| Compound | Space group | Theory | Result |
|---|---|---|---|
| CaPt₃Al₅ | No. 62 | r2SCAN | mean net atomic charge of Ca from Bader analysis 1.44 e; mean net atomic charge of Pt from Bader analysis -3.61 e; mean net atomic charge of Al from Bader analysis 1.88 e |
| Rb₃Sc₃TiSe₈ | No. 166 | r2SCAN | r²SCAN energy gap without spin-orbit interaction 0.87 eV |